Calculated properties

| Compound | Symmetry | Case | Theory | Remark | Result |
|---|---|---|---|---|---|
| Cl5CsLi3Na | Pm, monoclinic | - | PBE0 | - | V/N 25.0 A^3/atom |
| Br3Li6N | Fm-3m, cubic | - | r²SCAN+D4 | - | theoretical density 2.76 g cm⁻³; decomposition energy ΔEd (compound minus competing phases) 59 meV atom⁻¹ |
| GeMg | P4/mmm, tetragonal | - | r²SCAN, from the optical spectrum | - | free-carrier plasma frequency ωp 10.13 eV |
| B4Hf4Sn3 | R3m, rhombohedral | species: O2 | r2SCAN | - | negative of the reaction energy for O2 uptake 10.58 eV per molecule; O2 mass uptake (step 1) 5.7 % |
| Ge3KO9Ta | P-6c2, hexagonal | gap: HSE06, wavelength: 589, thickness: 500 | r²SCAN+rVV10 with independent particles and HSE06's gap | - | difference in optical absorption threshold between polarizations 0.33 eV; abs. coeff. (589 nm) 0.00 per μm; theoretical maximum solar cell efficiency for a film 500 nm thick 0.0 %; high-frequency dielectric constant ε∞ in the independent-particle approximation 2.94; Abbe value 42.8 |
| SSeTa | P63/mmc, hexagonal | - | r2SCAN | - | theoretical density 7.62 g cm⁻³; decomposition energy ΔEd (compound minus competing phases) 21 meV atom⁻¹; atomisation energy per atom 5.53 eV atom⁻¹; DOS at EF 0.55 per eV per atom |
| Cs2PtS2 | Immm, orthorhombic | - | r²SCAN+rVV10 with independent particles and HSE06's gap, where absorption reaches 1 per μm | by direct transitions alone, 0.40 eV above the indirect gap | photon energy at which the absorption coefficient reaches 1 μm⁻¹ 2.75 eV |
| RbNaSeO3 | P63mc | - | r²SCAN+rVV10 | - | theoretical density 3.95 g cm⁻³; decomposition energy ΔEd (compound minus competing phases) 27 meV atom⁻¹; atomisation energy per atom 3.80 eV atom⁻¹ |
| Pb3Se2Te | P-3m1, trigonal | - | r2SCAN | - | electronic part of the relative permittivity (εel) 19.46 |
| Ca3NaSbSi | Pmc21, orthorhombic | - | r2SCAN | - | V/N 28.5 A^3/atom |
| In3La3SnTe7 | R3, rhombohedral | - | r2SCAN | - | r2SCAN electronic dielectric constant 12.39 |
| ordered PbBr0.5Cl1.5 | R3m, rhombohedral | - | r²SCAN+rVV10 | - | net magnetic moment μ 0.00 Bohr magnetons per atom |